First-principles data

crystal & symmetry & system & theory & Gd–Se nearest-neighbour bond length for charge +1 [Å] & Gd off-site displacement, q = +1 [Å] & Gd–Se nearest-neighbour bond length for charge 0 [Å] & Gd off-site displacement, q = 0 [Å] & Gd–Se nearest-neighbour bond length for charge -1 [Å] & Gd off-site displacement, q = -1 [Å] \\
\hline
cristobalite-like GeSe2 & I-42d & Gd on Ge's site & r²SCAN+rVV10 & 2.74 & 2.03 & 2.71 & 0.59 & 2.75 & 0.04 \\